| crystal | symmetry | method | V/N [Å³ per atom] |
|---|---|---|---|
| AgAlSiTe₂Se₂ | C2 | DFT (LDA) | 26 |